HSE06@PBE predicts that the rutile HfO2 (100) surface [P4_2/mnm] (thickness t = 7.2 Å) has an ionization potential of 8.77 eV.
r2SCAN predicts that the GeZrO4 (100) surface [Cmmm] (thickness t = 13.2 Å) has a calculated smallest direct gap of 1.538 eV.
LDA predicts that Cd2Zn2S3Se [P3m1] has a calculated widest gap near the Fermi level of 1.167 eV and a calculated gap between filled and empty levels of 1.167 eV.
HSE06 predicts that a (111) film of SrF2 (about 10 Å thick, with H for the outermost F) has an electron affinity of 1.05 eV.